Calculated properties

Q: What does PBEsol give for Ni at the Σ7 (321)[-111] symmetric tilt grain boundary in fcc Rh (substituting for Rh, 3.7 solute atoms per nm²) (remark: the functionals differ on the solute's moment)?
A: The magnetic moment of the Ni solute is 0.00 μB.